Computed values

| crystal | space group | case | theory | remark | result |
|---|---|---|---|---|---|
| InRh$_2$Np$_2$ | P4/mbm | - | HISS | - | magnetic moment 1.37 μB/atom |
| Rh$_2$LaB$_2$N(100) surface | I4/mmm | slab thickness = 9.7 Å | r²SCAN+rVV10 | - | work function 3.93 eV |
| Ga$_8$TeSe$_5$S$_2$ | P1 | P$_\text{S}$ (site 1 of 2), sublattice concentration 1/4 | B1WC | - | calculated widest gap near the Fermi level 0.912 eV; calculated gap between filled and empty levels 0.000 eV |
| Ni$_4$Rh$_5$ | I4/mmm | - | GGA-PBEsol | without LO-TO splitting | highest zone-center phonon 250 cm-1 |
| InGeO$_3$ | P$\bar{3}$1m | - | HSE | - | lattice constant a 5.317 Å; lattice constant c 5.961 Å; density 5.357 g/cm³; mean distance to the nearest neighbour 1.858 Å; shortest distance between two atoms 1.782 Å |
| Ga$_2$Ni$_3$Ba(100) surface | P$\bar{1}$ | slab thickness = 8.2 Å | r²SCAN | - | density of states within about 0.2 eV of the Fermi level 0.641 states/eV per atom |
| Sn$_2$PbBaO$_6$ | Pmm2 | - | HSE | - | calculated widest gap near the Fermi level 2.734 eV; calculated gap between filled and empty levels 2.734 eV |
| Sn$_2$AgAuCo | P3m1 | - | DFT-LDA | - | density of states within about 0.2 eV of the Fermi level 0.453 states/eV per atom; largest spin moment on one atom 0.002 μB |
| PtCo$_3$Rh(11$\bar{2}$0) surface | R3m | slab thickness = 3.9 Å | r²SCAN | - | density of states within about 0.2 eV of the Fermi level 0.964 states/eV per atom; spin polarisation near the Fermi level -54.13 %; largest spin moment on one atom 2.218 μB |
| Al$_2$InP$_2$As(100) surface | I$\bar{4}$m2 | slab thickness = 4.0 Å | HSE | - | calculated band gap 2.70 eV |
| ordered Sn$_{2.5}$Si$_{0.5}$N$_4$ | R$\bar{3}$m | - | HSE | - | hole mass (harmonic mean over directions) 0.762 m_e; energy of mixing from Si3N4 and Sn3N4 in the Fd-3m structure 93.47 meV/atom |
| fcc Co | - | Rh$_\text{Co}$, sublattice concentration 1/27 | r²SCAN | - | density of states within about 0.4 eV of the Fermi level 0.780 states/eV per atom; spin polarisation near the Fermi level -62.74 %; net spin moment of the cell 48.15 μB; largest spin moment on one atom 1.871 μB |